Computed values

1. pristine Ru(0001), C atom (in C6H13S; bonded to 2 H, C and S) of reacted HexSH (split into C6H13S (on Ru) and H (on Ru)), adsorbate coverage of 0.99 per nm²: r2SCAN on r2SCAN+rVV10 geometries (remark: other products may be lower) ground-state Bader charge of C -0.11 e, q_Bader(C) with the core hole (hole charge included) -1.06 e, adsorbate's uptake of Bader electrons in response to core ionisation (overstates the charge transfer) 0.72
2. Mo(110), with half a layer of O in threefold hollows (2×1), C atom (in C2H5S; bonded to 3 H and C) of reacted EtSH (split into C2H5S (on Mo) and H (on Mo)), coverage 0.89 per nm²: r2SCAN on r2SCAN+rVV10 geometries (remark: other products may be lower; the hole is probably overscreened in this small cell) q_Bader(C) with the core hole (hole charge included) -1.11 e, adsorbate's uptake of Bader electrons in response to core ionisation (overstates the charge transfer) 0.45
3. dehydrated a-SiO2 (strained, exposed Si sites, 1.4 free OH nm⁻²), C atom (bonded to 3 H and C; one of 4 alike) of intact adsorbed SiH3(NiPr2), adsorbate coverage of 0.69 per nm²: r2SCAN on r2SCAN+rVV10 geometries (remark: one small patch, and a learned potential made the glass; the surface is metastable, as it has a lower form; at best metastable, as a reacted form is lower) ground-state Bader charge of C -0.01 e, q_Bader(C) with the core hole (hole charge included) -1.15 e, adsorbate's uptake of Bader electrons in response to core ionisation (overstates the charge transfer) 0.07, difference between the highest and lowest initial-state C 1s shifts of like atoms 0.35 eV
4. bare Ir(111), C atom (in C6H18HfN3; bonded to 3 H and N; C-N 1.47 Å; one of 5 alike) of the adsorbed product of the step Hf(NMe2)4 → Hf(NMe2)3* + NMe2*, coverage 0.98 per nm²: r2SCAN on r2SCAN+rVV10 geometries (remark: the product may have lower forms) ground-state Bader charge of C 0.27 e, q_Bader(C) with the core hole (hole charge included) -0.81 e, adsorbate's uptake of Bader electrons in response to core ionisation (overstates the charge transfer) 0.59, difference between the highest and lowest initial-state C 1s shifts of like atoms 0.15 eV
5. 4H-SiC, S_Si, 4H polytype, charge -2, on the Si site with 4 C at 1.88 to 1.89 Å, atom: C with 3 Si at 1.78 Å, 2.7 Å from the defect: r²SCAN ground-state Bader charge of C -2.60 e, C Bader charge variation ΔQ with respect to the perfect lattice 0.13 e
6. clean RuAl(110), C atom (in C10H9Co2O4; bonded to O and Co, and to 2 Ru and Al of the surface) of reacted dicobalt hexacarbonyl tert-butylacetylene (split into C10H9Co2O4 (on Al and Ru), 2 × CO (on Ru) and H (on Ru)), adsorbate coverage of 1.00 per nm²: r2SCAN on r2SCAN+rVV10 geometries (remark: other products may be lower) ground-state Bader charge of C 0.40 e, q_Bader(C) with the core hole (hole charge included) -0.26 e, adsorbate's uptake of Bader electrons in response to core ionisation (overstates the charge transfer) 1.05
7. hydroxylated (0001) surface of wurtzite ZnO with 5.6 bridging OH groups per nm², C atom (in C5H7O2; bonded to O and 2 C; one of 2 alike) of reacted acetylacetone (enol) (split into C5H7O2 (on Zn) and H (on O)), adsorbate coverage of 0.92 per nm²: r2SCAN on r2SCAN+rVV10 geometries (remark: the slab has an unscreened polarization field; other products may be lower; less sure, as electrons probably drifted into a level that the hole pulls down) q_Bader(C) with the core hole (hole charge included) -0.37 e, adsorbate's uptake of Bader electrons in response to core ionisation (overstates the charge transfer) 0.27
8. clean NiAl(110), C atom (bonded to 3 H and C; one of 3 alike) of intact adsorbed AlEt3, adsorbate coverage of 1.08 per nm²: r2SCAN on r2SCAN+rVV10 geometries ground-state Bader charge of C 0.03 e, difference between the highest and lowest initial-state C 1s shifts of like atoms 0.37 eV
9. amorphous Al2O3 with 7.2 OH per nm², C atom (in C3H7Cl2Si; bonded to 2 H and 2 C) of reacted Si(nPr)Cl3 (split into C3H7Cl2Si (on O) and Cl (with no bond to the surface)), coverage 0.90 per nm²: r2SCAN on r2SCAN+rVV10 geometries (remark: one small patch, and a learned potential made the glass; the surface is metastable, as it has a lower form; other products may be lower) ground-state Bader charge of C 0.05 e, q_Bader(C) with the core hole (hole charge included) -1.07 e, adsorbate's uptake of Bader electrons in response to core ionisation (overstates the charge transfer) 0.06
10. amorphous HfO2 bearing 6.7 OH groups per square nanometer, C atom (in C5H9O2; bonded to 4 C) of reacted tBuCOOH (split into C5H9O2 (on Hf) and H (on O)), adsorbate coverage of 0.84 per nm²: r2SCAN on r2SCAN+rVV10 geometries (remark: one small patch, and a learned potential made the glass; other products may be lower) ground-state Bader charge of C 0.09 e, q_Bader(C) with the core hole (hole charge included) -0.99 e, adsorbate's uptake of Bader electrons in response to core ionisation (overstates the charge transfer) 0.11
11. pristine Al(111), C atom (in C8H10O2Ru; bonded to 3 C and Ru; one of 2 alike) of the adsorbed product of the step Ru(dmbd)(CO)3 → Ru(dmbd)(CO)2* + CO* (dmbd = 2,3-dimethylbutadiene), adsorbate coverage of 0.91 per nm²: r2SCAN on r2SCAN+rVV10 geometries (remark: the product may have lower forms) ground-state Bader charge of C -0.10 e, q_Bader(C) with the core hole (hole charge included) -1.21 e, adsorbate's uptake of Bader electrons in response to core ionisation (overstates the charge transfer) 0.80
12. bare Si(100), with buckled dimers (p(2×2)), C atom (in C5O5W; bonded to O and W; one of 5 alike) of reacted W(CO)6 (split into C5O5W (on Si) and CO (on Si)), coverage 0.85 per nm²: r2SCAN on r2SCAN+rVV10 geometries (remark: other products may be lower; less sure, as electrons probably drifted into a level that the hole pulls down) q_Bader(C) with the core hole (hole charge included) 0.26 e, adsorbate's uptake of Bader electrons in response to core ionisation (overstates the charge transfer) 0.34